Computed values

Q: What does r²SCAN give for Ba2TiSi2O8 in P4bm?
A: The crystallographic density D_x is 4.41 g/cc, the ΔE vs. competing phases is -19 meV atom⁻¹ and the E_coh per atom is 6.43 eV per atom.
As measured, it has a density of 4.43 g/cm³ (fresnoite).

Q: What does PBE give for Ag2O in P42/mmc?
A: The crystallographic density D_x is 8.72 g/cc, the ΔE vs. competing phases is 112 meV atom⁻¹, the E_coh per atom is 2.70 eV per atom and the total density of states (TDOS) at E_F is 0.29 per eV per atom.
Measurements on Ag2O (Pn-3m) find a density of 7.1 g/cm³ (293 to 298 K) and a cohesive energy of 849.32 kJ/mol (298 K).

Q: What does r²SCAN give for BaRh3Pb2 in No. 183?
A: The crystallographic density D_x is 10.68 g/cc, the ΔE vs. competing phases is 38 meV atom⁻¹, the E_coh per atom is 4.31 eV per atom and the total density of states (TDOS) at E_F is 0.44 per eV per atom.

Task: estimate the r2SCAN+rVV10 result for Na4Cu3Cr6Se12 in No. 1.
Answer: crystallographic density D_x 5.27 g/cc, ΔE vs. competing phases 113 meV atom⁻¹, E_coh per atom 3.66 eV per atom and total density of states (TDOS) at E_F 0.11 per eV per atom

Q: What does r²SCAN give for CeAuNS in No. 129 (non-spin-polarized)?
A: The crystallographic density D_x is 8.99 g/cc and the E_coh per atom is 4.87 eV per atom.

Q: What does r2SCAN+U give for PbMnO3 in R-3?
A: The crystallographic density D_x is 6.50 g/cc.

Q: What does PBE give for TiCr2Si6 in No. 21?
A: The crystallographic density D_x is 4.67 g/cc, the ΔE vs. competing phases is 54 meV atom⁻¹, the E_coh per atom is 4.92 eV per atom and the total density of states (TDOS) at E_F is 0.60 per eV per atom.

Task: estimate the r²SCAN result for Ba4Sr2Bi2O11 in No. 87.
Answer: crystallographic density D_x 6.49 g/cc, ΔE vs. competing phases 8 meV atom⁻¹ and E_coh per atom 4.80 eV per atom

Q: What does r2SCAN+U give for Na2Ni3O6 in No. 12?
A: The crystallographic density D_x is 4.63 g/cc and the ΔE vs. competing phases is -4 meV atom⁻¹.

Q: What does r2SCAN+U give for Li3Ni2RuO6 in No. 12?
A: The crystallographic density D_x is 5.14 g/cc and the ΔE vs. competing phases is -1 meV atom⁻¹.

Q: What does r²SCAN give for LiBaLaWO6 in R3?
A: The crystallographic density D_x is 7.19 g/cc, the ΔE vs. competing phases is 26 meV atom⁻¹ and the E_coh per atom is 6.23 eV per atom.

Q: What does r2SCAN+U give for Co2MnFe2SnO8 in C2/m?
A: The crystallographic density D_x is 5.50 g/cc and the ΔE vs. competing phases is 31 meV atom⁻¹.

Task: estimate the r2SCAN+rVV10 result for TlIrTeCl2 in No. 62.
Answer: crystallographic density D_x 7.89 g/cc, ΔE vs. competing phases 39 meV atom⁻¹ and E_coh per atom 3.79 eV per atom

Q: What does r²SCAN give for Mn2Nb(CN)8 in No. 89?
A: The crystallographic density D_x is 1.66 g/cc, the ΔE vs. competing phases is 432 meV atom⁻¹ and the E_coh per atom is 5.75 eV per atom.

Q: What does r²SCAN give for LuAl3Se6 in No. 163?
A: The crystallographic density D_x is 3.46 g/cc, the ΔE vs. competing phases is -1 meV atom⁻¹ and the E_coh per atom is 4.31 eV per atom.

Task: estimate the r²SCAN result for Li3SmMg4 in I-42d.
Answer: crystallographic density D_x 2.41 g/cc, ΔE vs. competing phases 63 meV atom⁻¹ and total density of states (TDOS) at E_F 0.70 per eV per atom